We ran HSE06+TS (on r2SCAN+rVV10's structures, with its gain from restacking) on trigonal Li$_{5}$Ta$_{24}$Se$_{49}$ (space group P3m1, #156) (scheme: MBD-FI, parts: layers) (remark: unreliable with an alkali metal) and found that its HSE06+TS exfoliation energy is 20.9 meV/Å².